{"formula": "Co2Ge", "sg": "P4/nmm", "case": "(001) surface, 17.5 Å film", "xc": "GGA-PBEsol", "electronic density of states near the Fermi level (within about 0.2 eV) [states/eV per atom]": 1.122, "DOS spin polarization near EF [%]": -68.54, "largest atomic spin magnetic moment [Bohr magnetons]": 1.231}
{"formula": "AlMn₂Ti", "sg": "Fm-3m", "case": "point defect Mn(Ti)⁰, 32-atom cell, μi = μi(pure element)", "xc": "PET-OMat-S (machine-learned potential)", "defect formation enthalpy ΔHf [eV]": 1.0}